DFT results

With rev-vdW-DF2, we obtain for the band of the torsion of OH bonded to Si (mixed with the bend of OH bonded to Ru; the higher in wavenumber of 2 such; one mode per cell) at the reacting site after the step O-Ru(C5H5)(CO)2* + H2O → O-Ru(OH)(CO)2* + CpH (earlier: RuCpEt(CO)2 binds at O-H and loses Et as C2H6) on hydroxylated (101) face of α-cristobalite SiO₂ with 4.9 OH nm⁻² present as single silanols (1.6 nm² supercell) (remark: such values missed their lab check in r2SCAN+rVV10; the product may have lower forms) a wave number (harmonic) of 996 cm^-1.
With r²SCAN, we obtain for an In atom (with a share of the trapped electrons; neighbours O at 2.25, 2.26, 2.28 and 2.28 Å; nearest metal Ga at 2.93 Å; 4.62 Å from the defect) at interstitial H (charge -1; as a hydroxyl; nearest metals Ga at 2.4 Å, In at 2.7 Å, Ga at 3.0 Å, Ga at 3.3 Å and Ga at 3.4 Å) in a-InGaZnO (In:Ga:Zn = 1:4:1) (remark: not checked against measurements; a learned potential made the glass; metals trap two of the electrons, and in HSE06 such forms are almost never as stable as charge +1; includes a lasting rearrangement of the glass; without the cell's charged background, about 0.2 eV higher per unit of positive charge; with the core hole its sign may differ) an initial-state In 1s core-level shift (CLS) from the mean In binding energy in the defect-free film of 0.41 eV and a ΔEB(In 1s, initial state) with respect to the same site in the defect-free cell of 0.23 eV.
Calculations on an O atom (bonded to 3 In and 1 Zn; 2.66 Å from the defect) at interstitial H (charge +1; as a hydroxyl; nearest metals Zn at 2.3 Å, In at 2.6 Å, In at 2.7 Å, In at 2.7 Å and In at 2.8 Å) in amorphous In-Zn oxide (In:Zn = 2:1) with r²SCAN (remark: not checked against measurements; a learned potential made the glass; the structure isn't a minimum in HSE06; without the cell's charged background, about 0.2 eV higher per unit of positive charge; with the core hole its sign may differ) yield an initial-state O 1s core-level shift (CLS) from the mean O binding energy in the defect-free film of 0.14 eV and a ΔEB(O 1s, initial state) with respect to the same site in the defect-free cell of -0.03 eV.
Calculations on the gas-phase oxidative addition Rh(C2H4)(acac) + H2S → RhH(C2H4)(acac)(SH) (acac: acetylacetonate) with ωB97X-D3(BJ) yield a S(TS) − S(separated reactants) at 298 K and 1 bar on the singlet spin surface of -159.7 J/(mol K) and a change in zero-point energy on going from the free reactants to the singlet transition state of 6.2 kJ mol⁻¹.
With r2SCAN+rVV10, we obtain for a surface N atom (bonded to 2 Si, and to W of the adsorbate; 0.2 Å below the adsorbate-free surface's top heavy atom) beside the adsorbed product of the step WF5* → WF4* + F* (earlier: WF6 dissociates at its bond to F) on bare β-Si3N4(0001) (coverage 0.67 per nm²) (remark: the surface is metastable, as it has a lower form; the product may have lower forms) a N-Si bond length (min) of 1.83 Å, a longest N–Si bond length of 1.94 Å and a d(N–W_ads) of 1.93 Å.
Calculations on H interstitial in an amorphous In-W mixed oxide (In:W = 14:1 by moles of metal) with HSE (remark: a learned potential made the glass; not checked against measurements; the RPA puts such levels lower in energy; single trapped electrons weren't searched, and may be lower in hybrids) yield a s.d. across samples of the charge transition level (CTL) for +1/-1 (each charge at its own lowest-energy site, hydride-only data for charge -1) of 0.17 eV.
With PBE0-D3(BJ)/SMD//B3LYP-D4 with no outer waters, we obtain for the aqueous conversion of [Y(C2O4)2(H2O)4]⁻ (dodecahedral, singlet, ligand bound by 4 carboxyl O) to [Y(C2O4)2(H2O)3]⁻ (pentagonal bipyramidal, singlet, ligand bound by 4 carboxyl O) (balanced by liquid water; ligand, in any protonation state: oxalate) (remark: not checked against measurements) a standard free energy change ΔG° at 25 °C of 1.4 kJ mol⁻¹.
With r²SCAN, we obtain for diffusion of Zn along the coincidence interface between Cu(111) and N-terminated TiN(111) (4:3 heterointerface supercell, azimuthal angle 30°, misfit strain of -2.4% and -2.4% accommodated in TiN) (remark: this method missed its lab check; an idealized interface) a ΔE_seg (reference: most stable solute site in bulk Cu, negative = segregation favored) of 0.00 eV.
With HSE, we obtain for the Sn-Zn pair (Sn_{Ga}–Zn_{Ga}) in beta-gallium oxide (minimum-energy configuration at every charge state) (remark: the pair may not be bound; not checked against measurements) a V_rel (q = +2, EF = VBM) of 12.1 Å³ and a trace of the relaxation volume tensor for q = +2, EF at the CBM of 26.9 Å³.
With r2SCAN ΔSCF, we obtain for the mean line of the regular O atoms 3 to 5.5 Å from the metal in the amorphous Al2O3 in a stack of amorphous Al₂O₃ sandwiched between TaN(001) electrodes (remark: one small model of the interface; the stack has a lower, rebuilt form; the oxide's binding energies are probably too high) an O 1s XPS peak position in binding energy (EF = 0, calibrated to one measured peak) of 532.70 eV.
With r2SCAN ΔSCF, we obtain for the Ga–vacancy pair (Ga_{Ge}–Va_{Ge}) in germanium (at the measured lattice, charge -3, atom: Ge with 4 Ge at 2.49 to 3.20 Å, 2.0 Å from the defect) (remark: such values missed their lab check; one k-point can split like atoms by about 0.3 eV) a change in germanium 2p binding energy from its perfect-crystal value of -1.20 eV, an initial-state term of ΔEB(Ge 2p) (defective minus perfect crystal) of -1.18 eV and a core-hole screening component of the germanium 2p XPS chemical shift vs. the defect-free crystal of -0.02 eV.
Calculations on the removal of one surface atom as NH3(g) on AlN(0001):F (3 F per 4 top Al) + 4.0 HF nm⁻² (surface unit cell of 1.00 nm²) with rev-vdW-DF2//r2SCAN+rVV10 (remark: not checked against measurements; a rebuilt layer, which a real surface needn't reach; an upper bound; the polar slab has an unscreened field) yield a ΔE_rem (minimum over sites found, any ligands supplied by the surface) of 2.52 eV.
With HISS, we obtain for As on the Se site (As_{Se}) in zinc selenide (M_tot = 1 μ_B at q = 0, M_tot = 0 μ_B at q = -1) (remark: this method missed its lab check) an acceptor ionization energy (-/0) of 0.76 eV and a trap depth Ec − Et (-/0) of 2.10 eV. Experimentally, ZnSe (F-43m) has a defect level above the valence band of 110 meV (for As, acceptor) and a defect level above the valence band of 105 meV (for As, acceptor, Se site, approximate).
With HSE06-D3(BJ)//r2SCAN+rVV10, we obtain for the etch step Cl2(g) → Cl (on 1 O and 1 Zn) + Cl (on 2 Zn), with the surface's Zn-O formed, and Zn-O parted (Cl2 breaking its Cl-Cl bond) on clean w-ZnO(101̄0) (1.34 nm² supercell) a theoretical thin-slab energy gap before the reaction step, taking surface states into account of 2.51 eV, a position of the slab's highest filled level prior to reaction, with the vacuum level set to zero of -6.72 eV, an E_LUMO − E_vac of the slab before reaction of -4.21 eV, a theoretical E_gap (thin slab, incl. surface states, TS) of 2.52 eV and a theoretical thin-slab band gap including surface states with the products adsorbed of 2.53 eV.
With harmonic transition-state theory on r2SCAN+rVV10//rev-vdW-DF2, we obtain for the loss of one I atom from adsorbed MoI₄ to the Mo(110) surface, leaving MoI₃* and I*, at a C₂H₅ precoverage of 3.6 per nm² (1.12 nm² surface supercell) (remark: the same calculation in rev-vdW-DF2 missed its lab check on clean surfaces' barriers; an adsorbed state may be short-lived; it may split as it lands; the barrier may be too high, as the path starts above the reactants' lowest state; the saddle has no imaginary mode on a rigid slab; the layer rearranges into a higher form than its reference, and a lower one may exist; may be too fast, as any rise to the separated fragments isn't counted) a 200 °C forward rate constant, log10(k/s⁻¹) of 8.4, a 300 °C forward rate constant, log10(k/s⁻¹) of 9.1 and a 400 °C forward rate constant, log10(k/s⁻¹) of 9.7.
With harmonic transition-state theory on r2SCAN+rVV10//rev-vdW-DF2, we obtain for the reaction Ru(C2H5)Cp(CO)2* → Ru(C2H4)Cp(CO)2* + H* on Ru(10-11) (remark: the same calculation in rev-vdW-DF2 missed its lab check on barriers; the barrier may be far too high, as the path may not begin at the reactant's lowest pose) a 200 °C forward rate constant, log10(k/s⁻¹) of 5.7, a 300 °C forward rate constant, log10(k/s⁻¹) of 7.0 and a 400 °C forward rate constant, log10(k/s⁻¹) of 7.8.